Q: What does HSE06 (partly with r2SCAN force constants) + T-matrix and Boltzmann transport give for a Gd_In center in cubic In2O3 (C2-symmetric In site, neutral, 1e20 defects/cm³) (remark: the same calculation in r2SCAN missed its lab check)?
A: The mean phonon-defect scattering rate at 0.5 THz (mass perturbation only) is 0.0020 ns⁻¹, the mean phonon-defect scattering rate at 1 THz (mass perturbation only) is 0.034 ns⁻¹, the mean phonon-defect scattering rate at 1.5 THz (mass perturbation only) is 0.20 ns⁻¹, the mean phonon-defect scattering rate at 2 THz (mass perturbation only) is 0.83 ns⁻¹, the mean phonon-defect scattering rate at 3 THz (mass perturbation only) is 7.4 ns⁻¹ and the mean phonon-defect scattering rate at 4 THz (mass perturbation only) is 12 ns⁻¹.

Q: What does r2SCAN + T-matrix and Boltzmann transport give for a Sb_Zn center in ZnInGaO4 (R3m) (ordered model, charge +2, 1 unpaired electron, no free-carrier scattering, 1e20 defects/cm³) (remark: this method missed its lab check on dopants that give free carriers; leaves out scattering by the defect's spin or reorientation; the real, disordered material conducts heat much less well)?
A: The mean phonon-defect scattering rate at 0.5 THz (mass perturbation only) is 0.0041 ns⁻¹, the mean phonon-defect scattering rate at 1 THz (mass perturbation only) is 0.080 ns⁻¹, the mean phonon-defect scattering rate at 1.5 THz (mass perturbation only) is 0.60 ns⁻¹, the mean phonon-defect scattering rate at 2 THz (mass perturbation only) is 3.5 ns⁻¹, the mean phonon-defect scattering rate at 3 THz (mass perturbation only) is 29 ns⁻¹ and the mean phonon-defect scattering rate at 4 THz (mass perturbation only) is 37 ns⁻¹.

Task: estimate the r2SCAN + T-matrix and Boltzmann transport result for a Ba_In center in ZB InP (charge -1, no free-carrier scattering, 1e20 defects/cm³) (remark: this method missed its lab check on dopants that give free carriers; rough, as an atom is too loosely held to be harmonic; its structure depends on the supercell's size).
Answer: mean phonon-defect scattering rate at 0.5 THz (mass perturbation only) 0.0021 ns⁻¹, mean phonon-defect scattering rate at 1 THz (mass perturbation only) 0.052 ns⁻¹, mean phonon-defect scattering rate at 1.5 THz (mass perturbation only) 0.78 ns⁻¹, mean phonon-defect scattering rate at 2 THz (mass perturbation only) 4.4 ns⁻¹ and mean phonon-defect scattering rate at 3 THz (mass perturbation only) 2.9 ns⁻¹

Q: What does HSE06 (partly with r2SCAN force constants) + T-matrix and Boltzmann transport give for Ga on C's site in 3C-SiC (F-43m) (charge +1, 2 unpaired electrons, no free-carrier scattering, 1e20 defects/cm³) (remark: the same calculation in r2SCAN missed its lab check on dopants that give free carriers; leaves out scattering by the defect's spin or reorientation; rough, as its electronic state depends on the k-points)?
A: The mean phonon-defect scattering rate at 2 THz (mass perturbation only) is 0.32 ns⁻¹, the mean phonon-defect scattering rate at 3 THz (mass perturbation only) is 2.1 ns⁻¹, the mean phonon-defect scattering rate at 4 THz (mass perturbation only) is 9.7 ns⁻¹, the mean phonon-defect scattering rate at 6 THz (mass perturbation only) is 160 ns⁻¹, the mean phonon-defect scattering rate at 8 THz (mass perturbation only) is 120 ns⁻¹ and the mean phonon-defect scattering rate at 12 THz (mass perturbation only) is 55 ns⁻¹.

Q: What does PBEsol (partly with r2SCAN force constants) + T-matrix and Boltzmann transport give for Cu on Ga's site in zinc-blende GaSb (F-43m) (charge -2, no free-carrier scattering, 1e20 defects/cm³) (remark: the same calculation in r2SCAN missed its lab check on dopants that give free carriers; the host's gap nearly or wholly closes in this functional)?
A: The mean phonon-defect scattering rate at 0.5 THz (mass perturbation only) is 0.00018 ns⁻¹, the mean phonon-defect scattering rate at 1 THz (mass perturbation only) is 0.0050 ns⁻¹, the mean phonon-defect scattering rate at 1.5 THz (mass perturbation only) is 0.11 ns⁻¹, the mean phonon-defect scattering rate at 2 THz (mass perturbation only) is 0.15 ns⁻¹ and the mean phonon-defect scattering rate at 3 THz (mass perturbation only) is 0.023 ns⁻¹.

Q: What does PBEsol (partly with r2SCAN force constants) + T-matrix and Boltzmann transport give for Cr on Ga's site in zinc-blende GaP (F-43m) (charge -1, 4 unpaired electrons, no free-carrier scattering, 1e20 defects/cm³) (remark: the same calculation in r2SCAN missed its lab check on dopants that give free carriers; leaves out scattering by the defect's spin or reorientation; rough, as its electronic state depends on the k-points; sensitive to a small gap between the defect's levels)?
A: The mean phonon-defect scattering rate at 0.5 THz (mass perturbation only) is 0.00071 ns⁻¹, the mean phonon-defect scattering rate at 1 THz (mass perturbation only) is 0.013 ns⁻¹, the mean phonon-defect scattering rate at 1.5 THz (mass perturbation only) is 0.082 ns⁻¹, the mean phonon-defect scattering rate at 2 THz (mass perturbation only) is 0.40 ns⁻¹ and the mean phonon-defect scattering rate at 3 THz (mass perturbation only) is 6.6 ns⁻¹.

Task: estimate the PBEsol (partly with r2SCAN force constants) + T-matrix and Boltzmann transport result for a W_C center in diamond (C) (charge +2, W relaxed off the site, no free-carrier scattering, 1e20 defects/cm³) (remark: the same calculation in r2SCAN missed its lab check on dopants that give free carriers; from a small supercell, whose images affect the defect strongly).
Answer: mean phonon-defect scattering rate at 4 THz (mass perturbation only) 30 ns⁻¹, mean phonon-defect scattering rate at 6 THz (mass perturbation only) 1500 ns⁻¹, mean phonon-defect scattering rate at 8 THz (mass perturbation only) 210 ns⁻¹, mean phonon-defect scattering rate at 12 THz (mass perturbation only) 71 ns⁻¹, mean phonon-defect scattering rate at 16 THz (mass perturbation only) 54 ns⁻¹ and mean phonon-defect scattering rate at 24 THz (mass perturbation only) 80 ns⁻¹

Q: What does HSE06 (partly with r2SCAN force constants) + T-matrix and Boltzmann transport give for a B_In center in w-InN (charge +1, 1 unpaired electron, B relaxed off the site, no free-carrier scattering, 1e20 defects/cm³) (remark: the same calculation in r2SCAN missed its lab check on dopants that give free carriers; leaves out scattering by the defect's spin or reorientation; from a small supercell, whose images affect the defect strongly)?
A: The mean phonon-defect scattering rate at 0.5 THz (mass perturbation only) is 0.014 ns⁻¹, the mean phonon-defect scattering rate at 1 THz (mass perturbation only) is 0.21 ns⁻¹, the mean phonon-defect scattering rate at 1.5 THz (mass perturbation only) is 0.96 ns⁻¹, the mean phonon-defect scattering rate at 2 THz (mass perturbation only) is 2.7 ns⁻¹, the mean phonon-defect scattering rate at 3 THz (mass perturbation only) is 18 ns⁻¹ and the mean phonon-defect scattering rate at 4 THz (mass perturbation only) is 47 ns⁻¹.